Simulation summary

α-cristobalite SiO2(101) slab with single (Q3) silanols at a coverage of 4.9 nm⁻², surface O atom (bonded to Si, and to Si of the adsorbate; 0.3 Å below the adsorbate-free surface's top heavy atom) beside the adsorbed product of the step O-H* + SiMe(OMe)3 → O-SiMe(OMe)2* + MeOH, at a coverage of 0.61/nm²; r2SCAN+rVV10 (remark: the product may have lower forms); O–Si bond length 1.61 Å; d(O–Si_ads) 1.62 Å